DFT results

Nb2O15P4 in P2_1 was studied in r2SCAN meta-GGA, where its volumetric mass density equals 3.09 g/cm³, its E_hull (compound itself excluded from the hull) equals 15 meV atom⁻¹ and its cohesive energy per atom equals 5.79 eV per atom.

Within r2SCAN meta-GGA, ZrZnIn in Cmmm is found to have a total magnetic moment per atom of 0.00 μB per atom.

N11Si6Y3 in P4bm was studied in TASK, where its calculated difference between the minimum direct gap and the fundamental gap with the TASK functional equals 0.11 eV.

Within r²SCAN+rVV10, the (0001) CuGeLa3Se7 surface in P6_3 (remark: may be polar) is found to have a γ_surf of 0.76 J/m2.